Calculated properties

Crystal & Space group & System & Method & Remark & Conduction band minimum below the vacuum level [eV] \\
\hline
Nb$_{2}$Sn$_{3}$S$_{7}$Se$_{3}$ & Cm, No. 8 & isolated sheet, 1 layer & HSE06+D3(BJ) & doubtful: this k-mesh is coarse for a metal & 5.40 \\
In$_{2}$Al$_{2}$P$_{3}$As & P3m1, No. 156 & (11$\bar{2}$0) surface plane, 4.0 Å film & sX-LDA & - & 3.75 \\